r2SCAN gives a (131)-oriented Si₃Sr₂ surface [Cmcm] a surface energy σ of 0.53 J/m².
a photodiode's simulation (drift-diffusion, with HSE06's gap and AMSET on r2SCAN's bands) predicts that KNa2AgO2 [Pnnm] (wavelength: 248, thickness: 2000, diameter: 50, bias: 3, gap: HSE06, bands: semilocal) has a photodiode f_3dB of 0.40 GHz, a quantum efficiency η at λ = 248 nm of 100 %, a product of 3 dB bandwidth and QE of 0.40 GHz and a photocurrent density at saturation of 17.3 A/cm².
HSE06 gives LaSc₃Se₆ [P2₁/m] a calculated Eg (direct) of 1.05 eV.
r2SCAN, with independent particles predicts that AuLa₂Rh [P2₁/m] has an optical constant k of the film at 365 nm of 2.82 and a Re(ñ) of the film at 365 nm of 2.17.